{"compound": "gaseous CN", "system": "name: cyano radical", "method": "CCSD(T)//ωB97X-D3(BJ)", "remark": "not checked against measurements", "vertical ionization potential [eV]": 14.31, "vertical electron affinity [eV]": 3.84, "VDE (anion) [eV]": 3.85}
{"compound": "gaseous CoBr(CO)2", "system": "name: bromodicarbonylcobalt", "method": "ωB97M-V//ωB97X-D3(BJ)", "remark": "not checked against measurements", "vertical ionization potential [eV]": 8.87, "adiabatic ionization energy [eV]": 8.44}
{"compound": "gaseous PbF", "system": "name: lead monofluoride", "method": "B2GP-PLYP-D3(BJ)//ωB97X-D3(BJ)", "remark": "not checked against measurements", "vertical ionization potential [eV]": 7.56, "adiabatic ionization energy [eV]": 7.50, "vertical electron affinity [eV]": 0.83, "electron affinity (adiabatic) [eV]": 0.93, "VDE (anion) [eV]": 0.97}
{"compound": "gaseous C2H3", "system": "name: vinyl radical", "method": "ωB97M-V//ωB97X-D3(BJ)", "remark": "not checked against measurements", "vertical ionization potential [eV]": 9.42, "vertical electron affinity [eV]": 0.16, "VDE (anion) [eV]": 1.22}
{"compound": "gaseous AlH2(hmds)", "system": "name: (bis(trimethylsilyl)amido)dihydridoaluminium", "method": "r2SCAN-D4//ωB97X-D3(BJ)", "remark": "this method's mean absolute error is over its lab check's limit", "vertical ionization potential [eV]": 8.32}
{"compound": "gaseous SiOBr2", "system": "name: dibromooxosilicon", "method": "CCSD(T)//ωB97X-D3(BJ)", "vertical ionization potential [eV]": 10.99, "adiabatic ionization energy [eV]": 10.45}
{"compound": "gaseous BiI3", "system": "name: bismuth triiodide", "method": "r2SCAN-D4//ωB97X-D3(BJ)", "remark": "not checked against measurements", "vertical ionization potential [eV]": 8.77, "AIE (cation rearranges) [eV]": 8.70, "electron affinity (adiabatic) [eV]": 2.65}
{"compound": "gaseous Hf(OMe)2", "system": "name: dimethoxohafnium", "method": "B2GP-PLYP-D3(BJ)//ωB97X-D3(BJ)", "remark": "not checked against measurements", "vertical ionization potential [eV]": 6.60, "adiabatic ionization energy [eV]": 6.15, "electron affinity (adiabatic) [eV]": 0.10, "VDE (anion) [eV]": 0.29}
{"compound": "gaseous Ge(OH)(acac)", "system": "name: (acetylacetonato)(hydroxo)germanium", "method": "r2SCAN-D4//ωB97X-D3(BJ)", "remark": "not checked against measurements", "vertical ionization potential [eV]": 8.41, "adiabatic ionization energy [eV]": 7.82, "vertical electron affinity [eV]": 0.17, "electron affinity (adiabatic) [eV]": 0.75, "VDE (anion) [eV]": 1.12}
{"compound": "gaseous MoMe(CO)3", "system": "name: tricarbonyl(methyl)molybdenum", "method": "PBE0-D3(BJ)//ωB97X-D3(BJ)", "remark": "not checked against measurements", "vertical ionization potential [eV]": 7.93, "adiabatic ionization energy [eV]": 7.36, "vertical electron affinity [eV]": 2.41, "electron affinity (adiabatic) [eV]": 2.78, "VDE (anion) [eV]": 3.09}
{"compound": "gaseous SiF2(OtBu)", "system": "name: (tert-butoxo)difluorosilicon", "method": "B2GP-PLYP-D3(BJ)//ωB97X-D3(BJ)", "remark": "not checked against measurements", "vertical ionization potential [eV]": 8.94, "adiabatic ionization energy [eV]": 7.38, "vertical electron affinity [eV]": 0.94, "electron affinity (adiabatic) [eV]": 1.87, "VDE (anion) [eV]": 2.81}
{"compound": "gaseous MnH", "system": "name: manganese monohydride", "method": "PBE0-D3(BJ)//ωB97X-D3(BJ)", "remark": "not checked against measurements; a ground state's spin is unsure", "vertical ionization potential [eV]": 7.10, "adiabatic ionization energy [eV]": 7.03, "vertical electron affinity [eV]": 0.67, "electron affinity (adiabatic) [eV]": 0.69}
{"compound": "gaseous GaOI", "system": "name: iodooxogallium", "method": "B2GP-PLYP-D3(BJ)//ωB97X-D3(BJ)", "remark": "not checked against measurements", "vertical ionization potential [eV]": 9.98, "adiabatic ionization energy [eV]": 9.74, "electron affinity (adiabatic) [eV]": 1.76}
{"compound": "gaseous SiF3(NH2)", "system": "name: aminotrifluorosilane", "method": "B2GP-PLYP-D3(BJ)//ωB97X-D3(BJ)", "remark": "not checked against measurements", "vertical ionization potential [eV]": 11.43, "adiabatic ionization energy [eV]": 10.62}
{"compound": "gaseous MnCl3", "system": "name: manganese trichloride", "method": "CCSD(T)//ωB97X-D3(BJ)", "remark": "not checked against measurements", "vertical ionization potential [eV]": 11.22, "AIE (cation rearranges) [eV]": 10.30, "vertical electron affinity [eV]": 4.08, "electron affinity (adiabatic) [eV]": 4.79}
{"compound": "gaseous In(OSiH3)", "system": "name: (siloxo)indium", "method": "ωB97M-V//ωB97X-D3(BJ)", "remark": "not checked against measurements", "vertical ionization potential [eV]": 9.82, "adiabatic ionization energy [eV]": 9.32, "vertical electron affinity [eV]": 0.20, "electron affinity (adiabatic) [eV]": 0.32, "VDE (anion) [eV]": 0.46}
{"compound": "gaseous Rh(Me-amd)2", "system": "name: bis(N,N'-dimethylacetamidinato)rhodium", "method": "r2SCAN-D4//ωB97X-D3(BJ)", "remark": "not checked against measurements", "vertical ionization potential [eV]": 6.12, "vertical electron affinity [eV]": 0.26, "electron affinity (adiabatic) [eV]": 0.46, "VDE (anion) [eV]": 0.68}
{"compound": "gaseous c-C3F6O", "system": "name: hexafluoropropylene oxide", "method": "CCSD(T)//ωB97X-D3(BJ)", "vertical ionization potential [eV]": 12.96}
{"compound": "gaseous TiH2Cl", "system": "name: chlorodihydridotitanium", "method": "r2SCAN-D4//ωB97X-D3(BJ)", "remark": "not checked against measurements", "vertical ionization potential [eV]": 8.78, "AIE (cation rearranges) [eV]": 7.51, "vertical electron affinity [eV]": 1.23, "electron affinity (adiabatic) [eV]": 1.49, "VDE (anion) [eV]": 1.78}
{"compound": "gaseous MgF2", "system": "name: magnesium difluoride", "method": "ωB97M-V//ωB97X-D3(BJ)", "remark": "unsure, as CCSD(T) disagrees", "vertical ionization potential [eV]": 13.44}
{"compound": "gaseous CoCl2", "system": "name: cobalt dichloride", "method": "r2SCAN-D4//ωB97X-D3(BJ)", "remark": "not checked against measurements", "vertical ionization potential [eV]": 10.01, "adiabatic ionization energy [eV]": 9.96, "vertical electron affinity [eV]": 2.51, "electron affinity (adiabatic) [eV]": 2.52}
{"compound": "gaseous Co(OH)2", "system": "name: dihydroxocobalt", "method": "B2GP-PLYP-D3(BJ)//ωB97X-D3(BJ)", "remark": "not checked against measurements", "vertical ionization potential [eV]": 9.76, "adiabatic ionization energy [eV]": 9.43}
{"compound": "gaseous Pd(PMe3)", "system": "name: (trimethylphosphine)palladium", "method": "PBE0-D3(BJ)//ωB97X-D3(BJ)", "remark": "not checked against measurements", "vertical ionization potential [eV]": 6.76, "adiabatic ionization energy [eV]": 6.57}
{"compound": "gaseous GeMe3(SiCl3)", "system": "name: trimethyl(trichlorosilyl)germane", "method": "r2SCAN-D4//ωB97X-D3(BJ)", "remark": "not checked against measurements", "vertical ionization potential [eV]": 9.24, "adiabatic ionization energy [eV]": 8.52, "electron affinity (adiabatic) [eV]": 0.65, "VDE (anion) [eV]": 2.65}
{"compound": "gaseous Si(OH)(OEt)", "system": "name: ethoxo(hydroxo)silicon", "method": "PBE0-D3(BJ)//ωB97X-D3(BJ)", "remark": "not checked against measurements", "vertical ionization potential [eV]": 9.15, "adiabatic ionization energy [eV]": 8.50}
{"compound": "gaseous ZrCl4(NHMe2)", "system": "name: tetrachloro(dimethylamine)zirconium", "method": "r2SCAN-D4//ωB97X-D3(BJ)", "remark": "not checked against measurements", "vertical ionization potential [eV]": 10.06, "AIE (cation is a loosely bound fragment complex) [eV]": 8.58, "vertical electron affinity [eV]": 0.64, "electron affinity (adiabatic) [eV]": 1.10, "VDE (anion) [eV]": 1.40}
{"compound": "gaseous NbH2", "system": "name: niobium dihydride", "method": "CCSD(T)//ωB97X-D3(BJ)", "remark": "not checked against measurements; not a one-electron transition, so may not be a spectrum's first strong band", "vertical ionization potential [eV]": 7.58}
{"compound": "gaseous S2F2", "system": "name: disulfur difluoride", "method": "CCSD(T)//ωB97X-D3(BJ)", "vertical ionization potential [eV]": 10.97, "adiabatic ionization energy [eV]": 10.30, "electron affinity (adiabatic) [eV]": 1.32}
{"compound": "gaseous HfF2(NMe2)", "system": "name: (dimethylamido)difluorohafnium", "method": "PBE0-D3(BJ)//ωB97X-D3(BJ)", "remark": "not checked against measurements", "vertical ionization potential [eV]": 7.10, "adiabatic ionization energy [eV]": 6.84, "vertical electron affinity [eV]": 0.62, "electron affinity (adiabatic) [eV]": 0.64, "VDE (anion) [eV]": 0.71}
{"compound": "gaseous AlH2(vinyl)", "system": "name: dihydrido(vinyl)aluminium", "method": "CCSD(T)//ωB97X-D3(BJ)", "remark": "not checked against measurements", "vertical ionization potential [eV]": 10.60, "adiabatic ionization energy [eV]": 9.45, "electron affinity (adiabatic) [eV]": 0.32, "VDE (anion) [eV]": 0.88}
{"compound": "gaseous ReBr", "system": "name: rhenium monobromide", "method": "PBE0-D3(BJ)//ωB97X-D3(BJ)", "remark": "not checked against measurements; a ground state's spin is unsure", "vertical ionization potential [eV]": 7.86, "adiabatic ionization energy [eV]": 7.58, "vertical electron affinity [eV]": 1.66, "electron affinity (adiabatic) [eV]": 1.69}
{"compound": "gaseous SnClI3", "system": "name: chlorotriiodotin", "method": "CCSD(T)//ωB97X-D3(BJ)", "remark": "not checked against measurements", "vertical ionization potential [eV]": 9.75, "adiabatic ionization energy [eV]": 9.41, "electron affinity (adiabatic) [eV]": 2.69}